- V4MoPt5 (P4/mmm), (110) surface, 7.6 Å film: vdW-DF-C09 D(E) averaged from about 0.2 eV below to about 0.2 eV above E$_F$ 1.197 states/eV per atom
- Au (gold) (R$\bar{3}$m, #166), (0001) slab, 21.4 Å slab: r2SCAN+SOC D(E) averaged from about 0.2 eV below to about 0.2 eV above E$_F$ 0.306 states/eV per atom
- intermetallic SrAgBi(11$\bar{2}$0) (R$\bar{3}$m, #166), 5.0 Å slab: BLYP D(E) averaged from about 0.2 eV below to about 0.2 eV above E$_F$ 0.117 states/eV per atom
- CeTeCl(001) (P4/nmm, #129), 8.1 Å slab: DFT-LDA D(E) averaged from about 0.2 eV below to about 0.2 eV above E$_F$ 3.883 states/eV per atom, spin polarization P close to the Fermi level 99.38 %, maximum atom-resolved spin moment 0.994 μB
- SrPd$_4$Si$_4$ (strontium palladium silicide), (100)-cut slab, ~8 Å thick, indexed on the ordered crystal's axes, outermost Pd replaced by Cu: SG4 D(E) averaged from about 0.2 eV below to about 0.2 eV above E$_F$ 0.324 states/eV per atom
- RhCo3Pt, (11-20) film, about 8 Å thick: r2SCAN meta-GGA D(E) averaged from about 0.2 eV below to about 0.2 eV above E$_F$ 0.916 states/eV per atom, spin polarization P close to the Fermi level -55.24 %, maximum atom-resolved spin moment 2.155 μB
- ScPtCu (I4mm), (100) surface, 8.4 Å film: WC D(E) averaged from about 0.2 eV below to about 0.2 eV above E$_F$ 0.473 states/eV per atom
- intermetallic ScPd$_7$Ga$_2$(100) (I4/mmm, #139), 4.0 Å slab: r2SCAN meta-GGA (remark: doubtful) D(E) averaged from about 0.2 eV below to about 0.2 eV above E$_F$ 0.453 states/eV per atom
- intermetallic Pt$_4$In (I4/m, #87): r2SCAN meta-GGA D(E) averaged from about 0.2 eV below to about 0.2 eV above E$_F$ 0.972 states/eV per atom
- Ti2Ag (I4/mmm): DFT-LDA D(E) averaged from about 0.2 eV below to about 0.2 eV above E$_F$ 0.760 states/eV per atom, Fermi velocity averaged over the Fermi surface 3.187 10⁵ m/s
- intermetallic CePdIn$_4$(110) (Cmcm, #63), 4.4 Å slab: r2SCAN meta-GGA D(E) averaged from about 0.2 eV below to about 0.2 eV above E$_F$ 0.796 states/eV per atom, maximum atom-resolved spin moment 1.058 μB
- Ba2PdGe (R3m): vdW-DF3-opt1 D(E) averaged from about 0.2 eV below to about 0.2 eV above E$_F$ 0.588 states/eV per atom, Fermi velocity averaged over the Fermi surface 3.265 10⁵ m/s
- intermetallic Sr$_3$Mg$_2$Zn$_7$(100) (C2/m, #12), 14.0 Å slab: SG4 D(E) averaged from about 0.2 eV below to about 0.2 eV above E$_F$ 0.597 states/eV per atom
- NpOS (P4/nmm), (100) surface, 5.6 Å film: DFT (PBEsol) (remark: doubtful) D(E) averaged from about 0.2 eV below to about 0.2 eV above E$_F$ 2.141 states/eV per atom, spin polarization P close to the Fermi level 100 %
- ScTiGe4 (Amm2): DFT (PBEsol) D(E) averaged from about 0.2 eV below to about 0.2 eV above E$_F$ 0.326 states/eV per atom, G$_{Hill}$ 74.87 GPa, E$_{Hill}$ 180.7 GPa, VRH Poisson's ratio 0.207, polycrystalline P-wave velocity 5.644 km/s, polycrystalline transverse sound velocity 3.431 km/s
- intermetallic HfPdCu (I4mm, #107): DFT (PBEsol) D(E) averaged from about 0.2 eV below to about 0.2 eV above E$_F$ 0.397 states/eV per atom, Fermi velocity averaged over the Fermi surface 4.937 10⁵ m/s, G$_{Hill}$ 62.12 GPa, E$_{Hill}$ 165.9 GPa, elastic modulus C$_{11}$ 203.6 GPa, elastic modulus C$_{12}$ 159.3 GPa
- intermetallic Pt$_3$Ag$_2$, (0001)-cut slab, thickness ~12 Å, Ru replacing the outermost Pt atoms: r2SCAN meta-GGA D(E) averaged from about 0.2 eV below to about 0.2 eV above E$_F$ 0.681 states/eV per atom, spin polarization P close to the Fermi level -41.50 %, maximum atom-resolved spin moment 1.649 μB
- Zr$_3$InC (zirconium indium carbide) (C2/m, #12), (110) slab, 8.4 Å slab: DFT-LDA D(E) averaged from about 0.2 eV below to about 0.2 eV above E$_F$ 0.869 states/eV per atom
- intermetallic V$_6$Mo, (100)-cut slab, slab thickness ca. 9 Å, Miller indices {332} in the underlying cubic lattice, Ta substitution at the outermost V positions: r2SCAN meta-GGA D(E) averaged from about 0.2 eV below to about 0.2 eV above E$_F$ 1.248 states/eV per atom
- intermetallic TiCoAl (P$\bar{6}$2m, #189): DFT (PBEsol) D(E) averaged from about 0.2 eV below to about 0.2 eV above E$_F$ 0.516 states/eV per atom, spin polarization P close to the Fermi level 15.26 %, G$_{Hill}$ 64.13 GPa, E$_{Hill}$ 170.2 GPa, elastic modulus C$_{11}$ 246.6 GPa, elastic modulus C$_{12}$ 151.9 GPa
- intermetallic Sc$_2$Cu$_2$Sn(110) (Cmmm, #65), 11.9 Å slab: r2SCAN+SOC D(E) averaged from about 0.2 eV below to about 0.2 eV above E$_F$ 0.707 states/eV per atom
- intermetallic LaNi$_3$Zn$_2$, (110)-cut slab, ~12 Å thick, indexed on the ordered crystal's axes, outermost Ni replaced by Cu: HSE12 D(E) averaged from about 0.2 eV below to about 0.2 eV above E$_F$ 0.244 states/eV per atom
- intermetallic BaAu$_2$Ga$_2$(100) (I4/mmm, #139), 9.1 Å slab: WC D(E) averaged from about 0.2 eV below to about 0.2 eV above E$_F$ 0.668 states/eV per atom
- intermetallic Sr$_2$CaMg$_3$(110) (P4/mmm, #123), 8.6 Å slab: HSEsol D(E) averaged from about 0.2 eV below to about 0.2 eV above E$_F$ 0.784 states/eV per atom